{"formula": "TaIr5Ga4", "sg": "No. 123", "xc": "r²SCAN", "Ta 5d electron count per atom (filled states)": 3.9, "Ta 5d-band center vs. EF (occupied states) [eV]": -3.03, "Ir 5d electron count per atom (filled states)": 8.1, "Ir 5d-band center vs. EF (occupied states) [eV]": -3.53, "Ga 4s electron count per atom (filled states)": 1.0, "Ga 4s-band center vs. EF (occupied states) [eV]": -8.66}
{"formula": "LaPt4Al6", "sg": "P-6m2", "xc": "r²SCAN", "La 5d electron count per atom (filled states)": 2.2, "La 5d-band center vs. EF (occupied states) [eV]": -2.81, "La 4f electron count per atom (filled states)": 0.2, "La 4f-band center vs. EF (occupied states) [eV]": -2.09, "Pt 5d electron count per atom (filled states)": 9.0, "Pt 5d-band center vs. EF (occupied states) [eV]": -4.13}